We ran PW6B95-D3(BJ)//ωB97X-D3(BJ) on gaseous NiH2 (remark: a ground state's spin is unsure) and found that its ES − ET is 4.3 kJ mol⁻¹. We ran transition-state theory on rev-vdW-DF2//r²SCAN+rVV10 on the ligand transfer Cl* + BBr3 → Br* + BClBr2, which hands Br to a top Cu atom (originally bonded to 3 Cl) on CuCl(110) (1.60 nm² cell) (remark: r2SCAN+rVV10 missed its lab check on barriers; the whole slab distorted, so it may not be the real surface) and found that its lg(r/s⁻¹) per free surface site at 150 °C, starting from the gas at a pressure of 1 Torr is -0.6, its lg(r/s⁻¹) per free surface site at 250 °C, starting from the gas at a pressure of 1 Torr is -0.4, its lg(r/s⁻¹) per free surface site at 350 °C, starting from the gas at a pressure of 1 Torr is -0.3, its base-10 logarithm of the forward rate constant in s⁻¹ at 150 °C, with the adsorbed state as the initial state is 6.3, its base-10 logarithm of the forward rate constant in s⁻¹ at 250 °C, with the adsorbed state as the initial state is 7.3 and its base-10 logarithm of the forward rate constant in s⁻¹ at 350 °C, with the adsorbed state as the initial state is 8.0. We ran r²SCAN+rVV10 on a Zr atom (in Cl2Zr; bonded to 2 Cl, and to 3 O of the surface) of the adsorbed product of the step O-H* + O-ZrCl3* → (O)2ZrCl2* + HCl (earlier: ZrCl4 binds at O-H and loses Cl as HCl) on amorphous InGaZnO4 with 6.9 OH per nm² (coverage 0.86 per nm²) (remark: one small patch, and a learned potential made the glass; the surface is metastable, as it has a lower form; the product may have lower forms) and found that its shortest Zr-Cl bond distance is 2.38 Å, its longest Zr–Cl bond length is 2.58 Å, its shortest Zr–O bond length to the surface is 1.88 Å, its largest Zr(adsorbate)–O(surface) bond distance is 2.43 Å and its z − z(top heavy atom of the adsorbate-free surface) is 0.4 Å. We ran harmonic transition-state theory on optB88-vdW//rev-vdW-DF2 on the reaction Ru(acac)2(CO)2* → Ru(acac)2(CO)* + CO* on Ru(0001) precovered with 4.4 C2H5 per nm² (1.59 nm² cell, acac: acetylacetonate) (remark: the same calculation in rev-vdW-DF2 missed its lab check on clean surfaces' barriers; the layer rearranges into a higher form than its reference, and a lower one may exist; the search may have missed a lower arrangement of the layer; may be too fast, as any rise to the separated fragments isn't counted) and found that its log10 of the forward rate constant in s⁻¹ at 200 °C is 8.9, its log10 of the forward rate constant in s⁻¹ at 300 °C is 9.6 and its log10 of the forward rate constant in s⁻¹ at 400 °C is 10.1.